| Crystal | System | Theory | Remark | Infrared intensity (per cell, field normal to the surface) [km/mol] |
|---|---|---|---|---|
| hydroxylated α-cristobalite SiO2(101) (single silanols, 4.9 OH/nm²) | band of the O-H stretch of hydrogen-bonded OH bonded to Hf and Si (one mode per cell) at the reacting site after the step Hf-O-H* + InMe3 → Hf-O-InMe2* + CH4 (earlier: HfCl4 binds at O-H and loses Cl as HCl, then H2O replaces the grafted group's Cl with OH, releasing HCl (three times)), cell covering 1.6 square nanometres | rev-vdW-DF2 | not checked against measurements; the product may have lower forms | 26 |